crystal & space group & theory & remark & result \\
\hline
TiCrC$_2$ & No. 194 & DFT (r2SCAN) & - & net magnetic moment μ 0.0 μB/atom \\
Mg$_{12}$Cd$_2$Zn$_4$Ni$_3$O$_{21}$ & No. 8 & r2SCAN+U & the magnetic order is undecided & net magnetic moment μ 0.1 μB/atom \\
Mn$_2$Co$_4$Ga & No. 166 & DFT (r2SCAN) & - & ρ 8.55 g/cc; energy above the convex hull of competing phases 10 meV/atom; cohesive energy per atom 4.21 eV per atom; Fermi-level density of states 0.46 per eV per atom \\
ZrTi$_2$CdC$_2$ & No. 194 & DFT (r2SCAN) & - & atomic volume 15 Å3/atom \\